First-principles data

Within DFT-PBEsol, KLiSn4Cl10 (space group I422) (at 4.5 GPa) (remark: doubtful: the result may have an error that comes from the set-up or the analysis) is found to have a m_e* of 0.43 mₑ. Within DFT (r2SCAN), CsScCdCl6 (space group P312) (remark: doubtful) is found to have a m_e* of 2.06 mₑ. Within DFT-PBEsol, vacancy-ordered double perovskite Rb2PtCl6 (space group Fm-3m) is found to have a m_e* of 0.69 mₑ. ScGaCl6 (space group C2) was studied in DFT (r2SCAN) (remark: doubtful), where its m_e* equals 1.56 mₑ. Within r2SCAN+D3(BJ), Mo2S2SeTe (space group P3m1) (-3% biaxial strain in the (0001) plane) is found to have a m_e* of 0.50 mₑ. C8H6N2O2S4 (space group P-1) (at 1.5 GPa) was studied in PBEsol+D3, where its m_e* equals 0.77 mₑ. MgGeAs2 (magnesium germanium arsenide) (space group I-42d) was studied in DFT (r2SCAN), where its m_e* equals 0.10 mₑ. Within revTPSS, InGaMgO4 (space group R3m) (-1.6% biaxial strain in the (0001) plane) is found to have a m_e* of 0.24 mₑ. Within r2SCAN+rVV10, Zr2Sn2PtSe10 (space group P3m1) (remark: doubtful: the gap is so narrow that the bands may be inverted) is found to have a m_e* of 0.43 mₑ. B2ClBr5 (space group Pm) was studied in MGGAC, where its m_e* equals 2.74 mₑ. C12H16NiO2Se8 (space group P-1) was studied in HISS, where its m_e* equals 1.86 mₑ. Mg2Cd3S3Se2 (space group Imm2) (-1% uniaxial strain along [001]) was studied in DFT (r2SCAN), where its m_e* equals 0.19 mₑ. In experiments on unstrained Bi2Te3 (tetradymite, R-3m), the electron mass is 0.58 m_e (density-of-states). Bi2Te3 (bismuth telluride) (space group P-3m1) (+1% biaxial strain in the (0001) plane) was studied in DFT (LDA), where its m_e* equals 0.10 mₑ. Within r2SCAN+rVV10, Pb2CdBeTe4 (space group P3m1) is found to have a m_e* of 0.56 mₑ. Within DFT-PBEsol, FrMnBi (space group P4/nmm) is found to have a m_e* of 0.08 mₑ. ZnSnAsP (space group I212121) was studied in DFT (r2SCAN), where its m_e* equals 0.06 mₑ. GaAl6NAs6 (space group Cm) (-2.4% uniaxial strain along [100]) was studied in DFT-PBEsol, where its m_e* equals 0.11 mₑ. C6H6Se4 (space group P21) (at 1 GPa) was studied in r2SCAN+D3(BJ), where its m_e* equals 2.17 mₑ. C2H4O2SSe (space group Pc) was studied in DFT-PBEsol, where its m_e* equals 1.14 mₑ. Bi7SbSe12 (space group Pm) (on the lattice of Bi7SbS12) was studied in rev-vdW-DF2, where its m_e* equals 0.25 mₑ. NaGaCl3Br (space group Cm) was studied in DFT-PBEsol, where its m_e* equals 0.63 mₑ. Within DFT (r2SCAN), In4P3As (space group R3m) is found to have a m_e* of 0.05 mₑ. Ge3SeTe2 (space group P3m1) was studied in DFT (r2SCAN), where its m_e* equals 0.21 mₑ. ZnHgS2 (space group P3m1) (at 2 GPa) was studied in DFT (r2SCAN), where its m_e* equals 0.11 mₑ. MnB2GeO6 (space group R-3) (spins ferromagnetic) was studied in HISS (remark: doubtful), where its m_e* equals 0.71 mₑ. wurtzite-derived beryllium silicon nitride (+0.75% biaxial strain in the (001) plane) was studied in DFT (r2SCAN), where its m_e* equals 0.48 mₑ. Bi3O4I (space group P4/mmm) was studied in hybrid DFT (HSE06), where its m_e* equals 0.23 mₑ. Within DFT (r2SCAN), Na2CO3 (sodium carbonate) (space group P21/m) is found to have a m_e* of 0.62 mₑ. YTaO4 (space group P-4m2) (at 10 GPa) was studied in DFT (r2SCAN) (remark: doubtful), where its m_e* equals 0.90 mₑ. When SiO2 (amorphous) is measured, the electron mass is 0.5 m_e (film, tunnelling effective mass, thermally grown thin oxide, Fowler-Nordheim tunnelling). moganite (silica) (+1.5% uniaxial strain along [100]) was studied in DFT (r2SCAN), where its m_e* equals 0.50 mₑ. Within rev-vdW-DF2, HfZr2S3Se3 (space group Cm) (+0.8% biaxial strain in the (001) plane) (remark: doubtful) is found to have a m_e* of 0.59 mₑ. Li2HgGeS2Se2 (space group Fmm2) (-1% biaxial strain in the (001) plane) was studied in hybrid DFT (HSE06), where its m_e* equals 0.20 mₑ.